Computed values

When orthorhombic SiS<sub>2</sub> (-2.4% equibiaxial strain in (100)) is calculated with PBE+D3(BJ), the longest S–neighbour distance in the first coordination sphere is 2.132 Å and the out-of-plane strain normal to (100) is 1.545 %.